{"formula": "orthorhombic Ga3Pt4La2Si", "sg": "C222, no. 21", "case": "neutral vacant Pt site (site 3 of 3), calculated in a cell of 30 atoms", "xc": "HSE", "DOS within ~0.4 eV of EF [states/eV per atom]": 0.431}